With LDA (VWN), we obtain for Al2 In1 O6 Y1 (R3) (remark: doubtful: it includes the strain energy of another functional's geometry) an energy of mixing from InAlO3 and YAlO3 in the R32 structure of -8.660 meV/atom.